DFT results

r2SCAN+U run on Mn2NdBaO5 in P4/mmm, #123 (remark: has imaginary modes) finished: frequency of the most unstable phonon mode = -118 1/cm
r²SCAN run on ZrSb(PO4)3 in R3c (remark: has imaginary modes) finished: frequency of the most unstable phonon mode = -44 1/cm, maximum phonon wavenumber = 1292 1/cm
r²SCAN run on Au11PdLa in C2/m, #12 (remark: has imaginary modes) finished: frequency of the most unstable phonon mode = -9 1/cm, maximum phonon wavenumber = 214 1/cm
r2SCAN+U run on CrZnSiO5 in P-1, #2 (remark: has imaginary modes) finished: frequency of the most unstable phonon mode = -76 1/cm